First-principles data

HISS predicts that an In vacancy near the heterointerface of In₀.₅Ga₀.₅As grown pseudomorphically on InP(001) (8.1 Å from the interface 1 plane, in In₀.₅Ga₀.₅As, coordinated to 4 As) (remark: one site in one model; the same calculation in HSE06 missed its lab check) has a transition level above valence band of In0.5Ga0.5As (-2/-3) of 0.81 eV.

r2SCAN predicts that V_As near the interface of Al₂O₃ with cation-terminated In₀.₅Ga₀.₅As(001) (distance into In₀.₅Ga₀.₅As from interface 1: 4.9 Å (upper cation-terminated (001) face of In₀.₅Ga₀.₅As, Al₂O₃ overlayer)) (remark: one site in one model; one charge is only metastable; the defect moves or rebonds away from this site; includes a wider rearrangement of the stack; the same calculation in HSE06 missed its lab check) has a transition level above valence band of In0.5Ga0.5As (-2/-3) of 0.90 eV.